[PBEsol] Fe3B [I-42m], -2.4% biaxial strain in the (100) plane: volume = 9.0 Å³/atom
[SevenNet-0 (machine-learned potential)] Sr3Zn4Si2 [C2/m], +0.75% biaxial strain in the (001) plane: volume = 25.2 Å³/atom